First-principles data

Compound & Space group & Functional & Nearest neighbours (V–Br) [Å] & Nearest neighbours (Ag–Br) [Å] \\
\hline
AgVBr4 & C2/c, #15 & r²SCAN+U+rVV10 & 2.52 & 2.72 \\